{"formula": "clean Cu(111)", "case": "surface Cu atom (bonded to 9 Cu, and to Cl of the adsorbate; level with the adsorbate-free surface's top heavy atom; one of 3 alike) beside the adsorbed product of the step BCl3 → BCl2* + Cl*, coverage 1.14 per nm²", "xc": "PBEsol ΔSCF on r2SCAN+rVV10 geometries", "remark": "its lab check passed, but had no case like this; the product may have lower forms", "E_B(Cu 2p3/2) (E_F = 0, calibrated to one experimental line) [eV]": 932.59, "ΔBE(Cu 2p3/2) vs. the substrate peak [eV]": -0.22}